Calculated properties

compound; system; functional; remark; result
fluorinated monoclinic HfO₂(1̄11) surface (18.3 F/nm²); "surface Hf atom (bonded to 3 O, 4 F and H; 2.2 Å below the adsorbate-free surface's top heavy atom) beside intact adsorbed SiHMe3, at a coverage of 0.76/nm²"; PBEsol ΔSCF on r²SCAN+rVV10 geometries; "its lab check passed, but had no case like this; the surface is metastable, as it has a lower form; a bond of the surface opens; less sure for a transition metal in a compound"; Hf 4f7/2 chemical shift referenced to the substrate's own Hf 4f7/2 line 0.77 eV
amorphous SiO₂ with 4.1 OH groups/nm²; Hf atom (bonded to 4 O, and to O of the surface) of intact adsorbed Hf(OiPr)4, at a coverage of 0.34/nm²; HSE06 ΔSCF on r²SCAN+rVV10 geometries; "not checked against measurements; one small patch, and a learned potential made the glass; the surface is metastable, as it has a lower form; at best metastable, as a reacted form is lower; less sure for a transition metal in a compound"; core-level Hf 4f7/2 binding-energy shift (relative to Hf bonded to 4 O in gaseous Hf(OiPr)4) 0.18 eV